amorphous SiO<sub>2</sub> with 4.1×10¹⁴ OH/cm², reaction O-H* + Hf(NMe2)4 → O-Hf(NMe2)3* + HNMe2 (Hf(NMe2)4 = tetrakis(dimethylamido)hafnium) at a full inhibitor layer of trimethoxy(phenyl)silane (bound by SiPh(OMe)3 + H* → SiC8H11O2* + CH4O; 2.1 per nm²), 1.45 nm² supercell
functional: ωB97M-V//r2SCAN+rVV10
remark: not checked against measurements; one patch of a glass that a learned potential made; the slab has a lower form; the top may be a constrained point on the way into the layer
transition-state energy (relative to the separated reactants): -0.47 eV
activation barrier (from the adsorbed state): 0.47 eV